A Mn-on-Al substitution (next to 1 C and 3 N) in Al8C3N4 (R-3m) (1 in 24) was studied in DFT-PBEsol, where its density of electronic states g(E) within roughly 0.4 eV on either side of the Fermi level equals 0.108 states/eV per atom, its electron spin polarization in an energy window around EF equals 61.63 % and its largest local magnetic moment (spin contribution) equals 2.688 Bohr magnetons.
Within DFT-HSE06, S substituting for O (site 2 of 3) in Sr3Hf2O7 (Ccce) (1 in 14) is found to have a theoretical largest energy gap near the Fermi level of 5.296 eV and a theoretical energy of the lowest unoccupied state relative to the highest occupied state of 5.296 eV.
Within DFT-PBEsol, a Ge-on-Al substitution in AlSnO3 (P-31m) (1 in 6) is found to have a substitutional energy of 4.11 eV.
KLaZrSnO6 (I-4) was studied in HSE06@PBE, where its theoretical band-gap energy equals 5.97 eV.